DFT results

r²SCAN gives CoIn (space group Pm$\bar{3}$m, no. 221) a C12 of 96.33 GPa, a C44 of 85.57 GPa, a maximum spin magnetic moment on a single atom of 0.930 Bohr magnetons, a Poisson's ratio (Voigt–Reuss–Hill average) of 0.277, a polycrystalline longitudinal elastic wave velocity v$_{l}$ of 4.721 km/s and a transverse sound velocity v$_{t}$ of the polycrystalline aggregate of 2.620 km/s.
PBEsol gives ScPd$_{2}$Co (space group P4/mmm, no. 123) a C12 of 133.0 GPa, a C13 of 135.7 GPa, a C33 of 234.5 GPa, a C44 of 96.71 GPa, a maximum spin magnetic moment on a single atom of 1.518 Bohr magnetons and a MAE per atom (> 0 for easy axis) of 0.000 meV/atom.
SOGGA11 gives HfMnIrRh (space group F$\bar{4}$3m, no. 216) a C12 of 164.1 GPa, a C44 of 91.66 GPa, a maximum spin magnetic moment on a single atom of 3.880 Bohr magnetons, a Poisson's ratio (Voigt–Reuss–Hill average) of 0.363, a polycrystalline longitudinal elastic wave velocity v$_{l}$ of 4.320 km/s and a transverse sound velocity v$_{t}$ of the polycrystalline aggregate of 2.006 km/s.
r²SCAN gives Fe$_{2}$NiPt (space group P4/mmm, no. 123) a C12 of 176.6 GPa, a C13 of 157.2 GPa, a C33 of 314.1 GPa, a C44 of 109.3 GPa, a maximum spin magnetic moment on a single atom of 3.084 Bohr magnetons and a Poisson's ratio (Voigt–Reuss–Hill average) of 0.319.